DFT results

## HfZrO4 (Pc), Al on Hf's site next to Al on Zr's site, polar orthorhombic phase, Hf and Zr in alternate (001) planes, charge -1, spin 1/2, about C1 symmetry, nucleus: Hf with 7 O at 2.00 to 2.42 Å, 2.42 Å from the atom with the most spin
PBEsol on HSE06 geometries results
remark: this charge is never the stable one; the isotropic part lacks core polarization
isotropic ¹⁷⁷Hf hyperfine coupling a: -10.3 MHz
axial ¹⁷⁷Hf hyperfine coupling b (A∥ = a + 2b): -0.31 MHz

## ferroelectric orthorhombic HfO<sub>2</sub>, O monovacancy next to a F-on-O substitution (VO–FO), charge 0, spin 1/2, on the O site with 3 Hf at a mean 2.10 Å and the O site with 4 Hf at a mean 2.18 Å, about C1 symmetry, nucleus: Hf with 6 O at 2.09 to 2.23 Å, 3.33 Å from the atom with the most spin
r2SCAN on HSE06 geometries results
remark: hardly checked against measurements for such a metal; the electron may be partly the host's own; the orbital term is left out, and may be large; the isotropic part lacks core polarization
isotropic ¹⁷⁷Hf hyperfine coupling a: -21.9 MHz
axial ¹⁷⁷Hf hyperfine coupling b (A∥ = a + 2b): 4.22 MHz